DFT results

DFT (r2SCAN) gives TiPtSi (space group F-43m) a density of 8.898 g/cm³, a mean distance to the nearest neighbour of 2.542 Å, a lattice constant a of 5.871 Å and a mean distance from the Si site to its 4 nearest neighbours of 2.542 Å.